Calculated properties

Compound, Space group, Case, Functional, Remark, Result
Cu2GeSeTe2, Cmc21, -, DFT-PBEsol, -, density of states within about 0.4 eV of the Fermi level 0.309 states/eV per atom; shear modulus (Hill average) 22.61 GPa; Young's modulus (Hill average) 60.37 GPa; Poisson's ratio (Hill average) 0.335; longitudinal speed of sound in a polycrystal 3.885 km/s; transverse speed of sound in a polycrystal 1.935 km/s
rhombohedral CuBa2O2F, "R-3m, rhombohedral", -, DFT-HSE06, -, calculated band gap 3.85 eV
monoclinic niobium diphosphide, "C2/m, monoclinic", biaxially strained by -1% in the (001) plane, HSEsol, -, volume 15.3 Å³ per atom
trigonal HfSc2N3, "P-3m1, trigonal", -, DFT-r2SCAN, -, resistivity from phonons at 300 K (in the basal plane) 12.11 μΩ cm; resistivity from phonons at 300 K (along c) 16.63 μΩ cm; electron-phonon coupling constant λ 0.357; electrons' mean free path at 300 K 11.75 nm
orthorhombic SnLi2K2Te4, "Fmm2, orthorhombic", biaxially strained by +2.4% in the (001) plane, HISS, -, calculated smallest direct gap 2.305 eV
tetragonal Hg3BeS4, "I-42m, tetragonal", biaxially strained by +1% in the (001) plane, HISS, without LO-TO splitting, top optical phonon 492 cm⁻¹
tetragonal ordered TiTa2.5Nb0.5, "I4/mmm, tetragonal", -, DFT-PBEsol, -, density of states within about 0.2 eV of the Fermi level 1.606 states/eV per atom; shear modulus (Hill average) 55.51 GPa; Young's modulus (Hill average) 151.0 GPa; elastic constant C11 243.6 GPa; elastic constant C12 143.2 GPa; elastic constant C13 150.6 GPa
tetragonal Li5PS, "P4/mmm, tetragonal", uniaxial strain ε = +1.6% along [001], DFT-PBEsol, -, volume 14.0 Å³ per atom